Formula & Symmetry & Case & Theory & Remark & Result \\
\hline
BaCaMg$_4$P$_4$ & P2/m, #10 & +1% biaxial strain in the (100) plane & DFT (r2SCAN) & - & hole effective mass m$_h$* harmonically averaged over directions 0.380 m_e; strain energy 1.824 meV per atom; average in-plane stress (σ$_{xx}$ + σ$_{yy}$)/2 (tensile > 0) 1.275 GPa \\
In$_2$GaAlO$_6$ & Cm, #8 & +2% biaxial strain in the (001) plane, other dimensions held & DFT (PBEsol) & - & hole effective mass m$_h$* harmonically averaged over directions 3.207 m_e; strain energy 8.724 meV per atom; average in-plane stress (σ$_{xx}$ + σ$_{yy}$)/2 (tensile > 0) 6.080 GPa \\
MgZn$_2$O$_3$ & Cm, #8 & -2% biaxial strain in the (001) plane & DFT-LDA & - & hole effective mass m$_h$* harmonically averaged over directions 0.721 m_e \\
WSSe & - & sheet, +1% biaxial strain in its plane & GFN1-xTB (tight binding) & doubtful & hole effective mass m$_h$* harmonically averaged over directions 1.239 m_e \\
half-Heusler ZrCoBi & - & +1.5% biaxial strain in the (110) plane & DFT (PBE) & doubtful & hole effective mass m$_h$* harmonically averaged over directions 0.425 m_e \\
MgSnSeTe & Ima2 & - & DFT (r2SCAN) & - & hole effective mass m$_h$* harmonically averaged over directions 0.274 m_e \\
Mg2ZnO3 & P-3m1 & -0.5% biaxial strain in the (11-20) plane & DFT (PBEsol) & - & hole effective mass m$_h$* harmonically averaged over directions 1.066 m_e; strain energy 0.621 meV per atom; average in-plane stress (σ$_{xx}$ + σ$_{yy}$)/2 (tensile > 0) -1.820 GPa \\
h-BN & P63/mmc & -1% biaxial strain in the (0001) plane & GLLB-SC & doubtful & hole effective mass m$_h$* harmonically averaged over directions 1.411 m_e \\
Na2GeO3 & Cmc21 & +3% biaxial strain in the (001) plane & DFT (r2SCAN) & doubtful & hole effective mass m$_h$* harmonically averaged over directions 3.369 m_e; strain energy 9.370 meV per atom \\
Mg$_3$SeTe$_2$ & P3m1, #156 & - & RPBE & - & hole effective mass m$_h$* harmonically averaged over directions 0.476 m_e \\
NaLiNb$_2$O$_6$ & R3, #146 & +2% biaxial strain in the (0001) plane & DFT (r2SCAN) & - & hole effective mass m$_h$* harmonically averaged over directions 2.900 m_e \\
anti-Ruddlesden-Popper Ca$_4$Sb$_2$O & - & +0.8% biaxial strain in the (001) plane & PBE+D3(BJ) & - & hole effective mass m$_h$* harmonically averaged over directions 0.258 m_e; strain energy 1.197 meV per atom; average in-plane stress (σ$_{xx}$ + σ$_{yy}$)/2 (tensile > 0) 0.934 GPa \\
ordered Sc$_{0.6}$In$_{0.4}$N & R-3m, #166 & -1.5% biaxial strain in the (0001) plane & DFT (PBEsol) & - & hole effective mass m$_h$* harmonically averaged over directions 0.400 m_e; strain energy 7.904 meV per atom; average in-plane stress (σ$_{xx}$ + σ$_{yy}$)/2 (tensile > 0) -7.141 GPa \\
Sr$_2$HfSnO$_6$ & P4/mcc, #124 & - & DFT (PBE) & doubtful & hole effective mass m$_h$* harmonically averaged over directions 2.386 m_e \\
InAlO$_3$ & R3, #146 & - & DFT (PBE) & doubtful & hole effective mass m$_h$* harmonically averaged over directions 3.198 m_e \\
GeCrTe$_3$ & - & sheet, +2.4% biaxial strain in its plane & DFT (PBE) & - & hole effective mass m$_h$* harmonically averaged over directions 0.303 m_e; largest atomic spin magnetic moment 3.091 Bohr magnetons; strain energy 9.743 meV per atom; average in-plane stress σ$_{2D}$ (+ tensile, − compressive) 1.546 N/m \\